ordered Sn0.125Ge0.625Si0.25 (No. 160), neutral Ge monovacancy (site 2 of 5), simulation box of 32 atoms / GFN1-xTB (tight binding) / density of states within about 0.4 eV of the Fermi level: 0.290 states/eV per atom
PdS6WZr (No. 8), Cl replacing S (site 3 of 6), sublattice concentration 1/18 / PBE+D3(BJ) / density of states within about 0.4 eV of the Fermi level: 0.201 states/eV per atom
WReO6 (P4/mmm), neutral Re vacancy, 32-atom cell / DFT (PBE) (remark: doubtful) / density of states within about 0.4 eV of the Fermi level: 0.442 states/eV per atom
ordered Hf0.5Ti0.5H2 (No. 166), Fe replacing Ti, sublattice concentration 1/4 / r²SCAN+rVV10 / density of states within about 0.4 eV of the Fermi level: 0.395 states/eV per atom
MoS2Se2V (No. 187), +2.4% biaxial strain in the (0001) plane, indexed on the ordered cell / DFT (PBEsol) / density of states within about 0.4 eV of the Fermi level: 0.249 states/eV per atom / spin polarisation near the Fermi level: -14.65 % / largest spin moment on one atom: 1.070 μB
orthorhombic PtSi (Pnma), (010) surface, 3.6 Å film / r2SCAN meta-GGA / density of states within about 0.4 eV of the Fermi level: 0.530 states/eV per atom
rutile-type O2Ru / LAK / density of states within about 0.4 eV of the Fermi level: 0.543 states/eV per atom
rock-salt ZrC (Fm-3m) / DFT-LDA / density of states within about 0.4 eV of the Fermi level: 0.163 states/eV per atom
AgMgSb (No. 119), at a (001) biaxial strain of +1.2% / DFT (PBEsol) / density of states within about 0.4 eV of the Fermi level: 0.159 states/eV per atom
Be2Si2TaY (No. 164), neutral Ta monovacancy, simulation box of 24 atoms / DFT (PBEsol) / density of states within about 0.4 eV of the Fermi level: 0.320 states/eV per atom
AsPPd2Sr (No. 99) / r2SCAN meta-GGA / density of states within about 0.4 eV of the Fermi level: 0.344 states/eV per atom
Si4C3Ge (P-43m), neutral Si interstitial, 64-atom cell / PBE+D3 / density of states within about 0.4 eV of the Fermi level: 0.074 states/eV per atom
MgAg (R-3m), Zn substituting for Mg, 25% Zn / revPBE+D3(BJ) / density of states within about 0.4 eV of the Fermi level: 0.315 states/eV per atom
NbSe8W3 (No. 25), neutral Se monovacancy (site 1 of 4), simulation box of 24 atoms / DFT (PBEsol) / density of states within about 0.4 eV of the Fermi level: 0.198 states/eV per atom
B4MgTi (No. 191), C replacing B, 2.78% C doping / DFT (PBE) / density of states within about 0.4 eV of the Fermi level: 0.172 states/eV per atom
Hf2ZrBC2 (P3m1) / vdW-DF2 / density of states within about 0.4 eV of the Fermi level: 0.257 states/eV per atom